First-principles data

Calculations on CoNi (P-3m1) with DFT-r2SCAN yield a formation enthalpy of 0.0 eV atom⁻¹. With DFT-r2SCAN, we obtain for Hf₂CuSi₃ (Imma, no. 74) a formation enthalpy of -0.6 eV atom⁻¹.